DFT results

According to HSE06, rhombohedral Sc2SbS (R3m) has an electronic DOS in a window of about ±0.4 eV centered on the Fermi energy of 0.460 states/eV per atom.
According to r2SCAN, tetragonal HfIr5Al4 (P4/mmm) (remark: doubtful) has an electronic DOS in a window of about ±0.4 eV centered on the Fermi energy of 0.176 states/eV per atom.
At the optB88-vdW level, Sb(Se) (site 1 of 7) in triclinic TaMo3Se7Te (P1) (1 in every 14 substituted) shows an electronic DOS in a window of about ±0.4 eV centered on the Fermi energy of 0.513 states/eV per atom.
At the rMS-RPBEl level, TiNb2Ge2 (P4/mbm) shows an electronic DOS in a window of about ±0.4 eV centered on the Fermi energy of 0.404 states/eV per atom.
According to MS1, orthorhombic Y3InS (Cmcm) has an electronic DOS in a window of about ±0.4 eV centered on the Fermi energy of 0.721 states/eV per atom.
At the HSE06 level, Y2ScAg (P4/mmm) shows an electronic DOS in a window of about ±0.4 eV centered on the Fermi energy of 1.103 states/eV per atom.
At the PBEsol level, trigonal MnPdP (P31m) shows an electronic DOS in a window of about ±0.4 eV centered on the Fermi energy of 0.627 states/eV per atom, a near-EF spin polarization of -48.71 % and a maximum local spin moment of 1.990 μ_B.
According to r2SCAN+SOC, hexagonal LaNi3Cu2 (P6/mmm) has an electronic DOS in a window of about ±0.4 eV centered on the Fermi energy of 0.638 states/eV per atom.
According to HSE06, Br(S) (site 4 of 4) in trigonal ZrMoS4 (P-3m1) (1 in every 32 substituted) has an electronic DOS in a window of about ±0.4 eV centered on the Fermi energy of 0.225 states/eV per atom.
According to r2SCAN+SOC, Pd2Ag5 (C2/m) has an electronic DOS in a window of about ±0.4 eV centered on the Fermi energy of 0.265 states/eV per atom.
At the HSE06 level, La(W) in W (12.5% La doping) shows an electronic DOS in a window of about ±0.4 eV centered on the Fermi energy of 0.475 states/eV per atom.
According to HSE12s, tetragonal NbRuNiAl (I-4m2) has an electronic DOS in a window of about ±0.4 eV centered on the Fermi energy of 0.181 states/eV per atom.